Simulation summary

LDA gives AuPt [Pmmn] a density of states within about 0.2 eV of the Fermi energy of 0.981 states/eV per atom and a mean Fermi speed of 3.557 10⁵ m/s.